Computed values

crystal  symmetry  case  method  remark  result
Ag-Al compound Ag3Al7  -  (110) slab, ~12 Å thick ({551} of the parent cubic lattice), outermost Al replaced by In  GGA-PBEsol  -  density of states N(E) averaged over approximately EF ± 0.2 eV 0.393 states/eV per atom
CaPdIn2  Cmcm  -  vdW-DF3-opt1  -  density of states N(E) averaged over approximately EF ± 0.2 eV 0.418 states/eV per atom
orthorhombic magnesium rhodium silicide MgRh2Si (001)  Cmcm, No. 63  10.5 Å thick  GGA-PBEsol  -  density of states N(E) averaged over approximately EF ± 0.2 eV 0.446 states/eV per atom
tetragonal Mg-In-Ga compound MgIn4Ga4 (001)  I4/mmm, No. 139  9.4 Å thick  r2SCAN meta-GGA  doubtful  density of states N(E) averaged over approximately EF ± 0.2 eV 0.323 states/eV per atom
Zr2GaC  R3m  (11-20) surface, 6.6 Å film  r2SCAN meta-GGA  -  density of states N(E) averaged over approximately EF ± 0.2 eV 0.773 states/eV per atom
Ti-Au-Al compound TiAuAl  -  (11-20) slab, t ≈ 11 Å, outermost Al atoms replaced with Ga  r2SCAN meta-GGA  -  density of states N(E) averaged over approximately EF ± 0.2 eV 0.569 states/eV per atom; spin polarization near the Fermi level -11.11 %; max. atomic spin moment ms 0.765 μB
rhombohedral La-Pd-Ga compound LaPd2Ga  R-3m, No. 166  -  r2SCAN meta-GGA  -  density of states N(E) averaged over approximately EF ± 0.2 eV 0.514 states/eV per atom; average electron speed at the Fermi level 5.478 10⁵ m/s
NbW  Cmmm  (010) surface, 6.8 Å film  LDA+SOC  -  density of states N(E) averaged over approximately EF ± 0.2 eV 0.998 states/eV per atom
MoNi4  I4/m  (101) surface, 11.9 Å film  GGA-PBEsol  -  density of states N(E) averaged over approximately EF ± 0.2 eV 1.026 states/eV per atom
orthorhombic tantalum manganese boride TaMn2B4 (010)  Immm, No. 71  7.8 Å thick  r2SCAN meta-GGA  -  density of states N(E) averaged over approximately EF ± 0.2 eV 0.361 states/eV per atom; spin polarization near the Fermi level -12.79 %; max. atomic spin moment ms 3.107 μB
RhPt2Zn  I4/mmm  (100) surface, 7.7 Å film  WC  -  density of states N(E) averaged over approximately EF ± 0.2 eV 1.031 states/eV per atom; max. atomic spin moment ms 0.001 μB
In2GaSb3  C2/m  (110) surface, 8.6 Å film  HISS  doubtful  density of states N(E) averaged over approximately EF ± 0.2 eV 0.232 states/eV per atom